Formula, Case, Theory, Remark, Result
amorphous InGaZnO4 generated with a cooling rate of 3 K/ps, hydroxyl's O at interstitial H (charge +1), r²SCAN with a full core hole, such values missed their lab check; a learned potential made the glass; some sites include a lasting rearrangement of the glass, "centroid of the O K-edge X-ray absorption spectrum from 528 to 548 eV, broadened by 1 eV, aligned to the experimental peak of ZnO and averaged over the 3 O sites coordinated by 1 In and 1 Zn 539.30 eV; centroid of the O K-edge X-ray absorption spectrum from 528 to 548 eV, broadened by 1 eV, aligned to the experimental peak of ZnO and averaged over the 4 O sites coordinated by 1 In and 2 Zn 539.41 eV; E_onset(defect) − E_onset(defect-free) for the O K edge of the same atom, averaged over 33 sites 1.75 eV; O K-edge absorption onset shift relative to the same atom without the defect, minimum over 33 sites 1.12 eV; highest value over 33 sites of the oxygen K-edge X-ray absorption onset shift, referenced to the same atom without the defect 2.74 eV; SD (1σ) of the shift in O K-edge XANES onset energy over 33 sites 0.34 eV"
amorphous Ga2O3 (a-Ga2O3), O atom (of those within 4 Å) whose 1s level changes most at an O vacancy (charge 0), r²SCAN with a full core hole, such values missed their lab check; a learned potential made the glass; some sites include a lasting rearrangement of the glass, "mean O K-edge centroid energy for 33 sites (528–548 eV window, 1 eV broadening, calibrated against the experimental ZnO peak) 538.79 eV; centroid energy E_c of the O K-edge X-ray absorption spectrum (integration window 528–548 eV, 1 eV broadening, measured ZnO peak as energy calibrant, smallest value for 33 sites) 538.25 eV; O K-edge XANES centroid energy (max. of 33 sites, range 528–548 eV, broadening 1 eV, calibrated to the expt. ZnO peak) 539.21 eV; 1σ(E_centroid) for O K-edge XAS over 33 sites 0.27 eV; O K-edge XAS centroid (528–548 eV, 1 eV broadening, calibrated to the measured ZnO peak, averaged over the 28 O sites bonded to 3 Ga) 538.80 eV"
"amorphous mixed oxide of indium, gallium and zinc in the atomic proportions 1:1:2", "random O atom, pristine structure", r²SCAN with half a core hole, such values missed their lab check; a learned potential made the glass, "centroid of the O K-edge X-ray absorption spectrum from 528 to 548 eV, broadened by 1 eV, aligned to the experimental peak of ZnO and averaged over the 3 O sites coordinated by 3 In and 1 Zn 538.60 eV; center of gravity of the O K-edge absorption from 528 to 548 eV (mean of the 7 sites coordinated to 1 In, 1 Ga and 1 Zn, with 1 eV broadening, energy scale calibrated to the measured ZnO peak) 538.86 eV; center of gravity of the O K-edge absorption from 528 to 548 eV (mean of the 6 sites coordinated to 1 In, 1 Ga and 2 Zn, with 1 eV broadening, energy scale calibrated to the measured ZnO peak) 538.88 eV; centroid of the O K-edge X-ray absorption spectrum from 528 to 548 eV, broadened by 1 eV, aligned to the experimental peak of ZnO and averaged over the 3 O sites coordinated by 1 In and 2 Zn 538.54 eV; centroid of the O K-edge X-ray absorption spectrum from 528 to 548 eV, broadened by 1 eV, aligned to the experimental peak of ZnO and averaged over the 9 O sites coordinated by 1 In and 3 Zn 538.85 eV; O K-edge XAS centroid (528–548 eV, 1 eV broadening, calibrated to the measured ZnO peak, averaged over the 3 O sites bonded to 4 Zn) 538.73 eV"
amorphous In-Zn oxide (In:Zn = 1:1), hydroxyl's O at interstitial H (charge +1), LAK with a full core hole on r²SCAN geometries, such values missed their lab check; a learned potential made the glass; some sites aren't minima in HSE06; some sites include a lasting rearrangement of the glass, "centroid of the O K-edge X-ray absorption spectrum from 528 to 548 eV, broadened by 1 eV, aligned to the experimental peak of ZnO and averaged over the 9 O sites coordinated by 2 In and 1 Zn 539.33 eV; O K-edge XAS centroid (528–548 eV, 1 eV broadening, calibrated to the measured ZnO peak, averaged over the 8 O sites bonded to 3 In) 539.32 eV; centroid of the O K-edge X-ray absorption spectrum from 528 to 548 eV, broadened by 1 eV, aligned to the experimental peak of ZnO and averaged over the 6 O sites coordinated by 1 In and 2 Zn 539.39 eV; O K-edge XAS centroid (528–548 eV, 1 eV broadening, calibrated to the measured ZnO peak, averaged over the 4 O sites bonded to 3 Zn) 539.38 eV; E_onset(defect) − E_onset(defect-free) for the O K edge of the same atom, averaged over 28 sites 1.94 eV; O K-edge absorption onset shift relative to the same atom without the defect, minimum over 28 sites 1.03 eV"
amorphous In-Ga-Zn oxide (In:Ga:Zn = 2:2:1), hydroxyl's O at interstitial H (charge +1), r²SCAN with a full core hole, such values missed their lab check; a learned potential made the glass; some sites include a lasting rearrangement of the glass, "mean O K-edge centroid energy for 33 sites (528–548 eV window, 1 eV broadening, calibrated against the experimental ZnO peak) 539.44 eV; centroid energy E_c of the O K-edge X-ray absorption spectrum (integration window 528–548 eV, 1 eV broadening, measured ZnO peak as energy calibrant, smallest value for 33 sites) 538.98 eV; O K-edge XANES centroid energy (max. of 33 sites, range 528–548 eV, broadening 1 eV, calibrated to the expt. ZnO peak) 540.16 eV; 1σ(E_centroid) for O K-edge XAS over 33 sites 0.26 eV; O K-edge XAS centroid (528–548 eV, 1 eV broadening, calibrated to the measured ZnO peak, averaged over the 3 O sites bonded to 2 Ga) 539.72 eV"